H interstitial near the amorphous Al2O3/amorphous SiO2 interface, distance to interface 2 = 0.3 Å, in a-SiO2, CN(O) = 1 at q = +1, CN(Al) = 1 at q = -1 by HISS (remark: one site in one model; a metastable level in HSE06; a lower state of another sort isn't counted; the H stays a proton, with its electrons on the stack's own atoms; its depth differs with its charge; the same calculation in HSE06 missed its lab check) => Et − Ev (+1/0), a-Al2O3 6.00 eV, Et − Ev (0/-1), a-Al2O3 3.15 eV
O-vacancy defect near the interface of an amorphous Al2O3 film on amorphous InGaZn4O7, 4.1 Å from interface 1 in a-Al2O3, coordinated by 3 Al by HSE06 (remark: one site in one model; one charge is only metastable; the defect moves or rebonds away from this site; not converged with the cell's size; a lower structure may be missing; this method missed its lab check) => Et − Ev (+2/0), a-Al2O3 3.89 eV, trap depth below the conduction band of amorphous Al2O3, +2/0 transition 1.55 eV
an O vacancy near the interface of amorphous Al2O3 on amorphous InGaZnO4, 1.4 Å into the amorphous Al2O3 from interface 2, at a site bonded to 3 Al by HSE06 (remark: one site in one model; one charge is only metastable; a nearby site is lower; a lower state of another sort isn't counted; not converged with the cell's size; a lower structure may be missing; this method missed its lab check) => Et − Ev (+2/0), a-Al2O3 3.38 eV, trap depth below the conduction band of amorphous Al2O3, +2/0 transition 2.05 eV
a Ga vacancy near the interface of Al2O3 on GaN(0001), 0.8 Å into the GaN from interface 1, the Ga face, (0001), of GaN against Al2O3, at a site bonded to 3 N + 1 O by HSE06 (remark: one site in one model; the defect moves or rebonds away from this site; includes a wider rearrangement of the stack; not converged with the cell's size; this method missed its lab check) => Et − Ev (+3/+2), a-Al2O3 1.98 eV, trap depth below the conduction band of amorphous Al2O3, +3/+2 transition 3.45 eV, +2/-2 trap level above the GaN valence band edge 1.67 eV, distance below the GaN CBM of the Fermi level at which charge states +2 and -2 have equal formation energy 1.54 eV, Et − Ev (+2/-2), a-Al2O3 2.09 eV, trap depth below the conduction band of amorphous Al2O3, +2/-2 transition 3.35 eV
Ga DB backed by three As atoms near the In0.5Ga0.5As(110)/Al2O3 interface, 0.8 Å into In0.5Ga0.5As from interface 2, bottom In0.5Ga0.5As (110) face / Al2O3 by HSE06 (remark: one site in one model; one charge is only metastable; this method failed its lab check on Si and SiC) => Et − Ev (0/-1), a-Al2O3 4.52 eV, trap depth below the conduction band of amorphous Al2O3, 0/-1 transition 0.92 eV
near-interface O vacancy in Al2O3/Ge(001), 3.4 Å into amorphous Al2O3 from interface 2, the lower (001) face of Ge against Al2O3, site bonded to 3 Al by HSE06 (remark: one site in one model; one charge is only metastable; a nearby site is lower; a lower state of another sort isn't counted; includes a wider rearrangement of the stack; not converged with the cell's size; a lower structure may be missing; this method missed its lab check) => Et − Ev (+2/0), a-Al2O3 3.22 eV, trap depth below the conduction band of amorphous Al2O3, +2/0 transition 2.22 eV
near-interface hydrogen interstitial in a-Al2O3/bixbyite-In2O3(001), distance to interface 2 = 4.9 Å, in a-Al2O3, CN(O) = 1 at q = +1, CN(Al) = 2 at q = -1 by HSE06 (remark: one site in one model; one charge is only metastable; this method missed its lab check) => Et − Ev (+1/-1), a-Al2O3 3.71 eV, trap depth below the conduction band of amorphous Al2O3, +1/-1 transition 1.73 eV
H interstitial near the amorphous ZrO2/amorphous Al2O3 interface, site in a-Al2O3 at 0.6 Å from interface no. 1, bound to 1 O in the +1 state and to 1 Al plus 1 Zr in the -1 state by HSE06 (remark: one site in one model; a metastable level; the H stays a proton, with its electrons on the stack's own atoms; this method missed its lab check) => Et − Ev (0/-1), a-Al2O3 2.98 eV, trap depth below the conduction band of amorphous Al2O3, 0/-1 transition 2.46 eV
oxygen vacancy (V_O) in the vicinity of the β-Ga2O3(-201)/amorphous Al2O3 interface, 3.4 Å from interface 2 in a-Al2O3, coordinated by 3 Al by HSE06 (remark: one site in one model; one charge is only metastable; a nearby site is lower; a lower state of another sort isn't counted; a lower structure may be missing; this method missed its lab check) => Et − Ev (+2/0), a-Al2O3 3.52 eV, trap depth below the conduction band of amorphous Al2O3, +2/0 transition 1.92 eV
O-vacancy defect near the interface of an amorphous Al2O3 film on amorphous InGa3Zn2O8, 3.2 Å from interface 1 in a-Al2O3, coordinated by 4 Al by HSE06 (remark: one site in one model; one charge is only metastable; a lower structure may be missing; this method missed its lab check) => Et − Ev (+2/0), a-Al2O3 3.77 eV, trap depth below the conduction band of amorphous Al2O3, +2/0 transition 1.67 eV